Computed values

Crystal	Space group	Theory	Result
Zn2IrMn	I4/mmm	DFT (r2SCAN)	E_f -0.34 eV/atom
Pt2SrSi	P6222	DFT (r2SCAN)	shear modulus of elasticity 39.1 GPa; tensile modulus 106 GPa; Poisson's ratio σ 0.35; density 10.4 g/cm^3; bulk modulus 120 GPa; universal anisotropy index (5G_V/GR + KV/KR − 6) 0.37
Cu2Pt3	R-3m	DFT (r2SCAN)	bulk modulus B0 229 GPa
Ba5Al5Bi	P-6m2	DFT (r2SCAN)	electronic density of states N(EF) with SO coupling 0.20 per eV per atom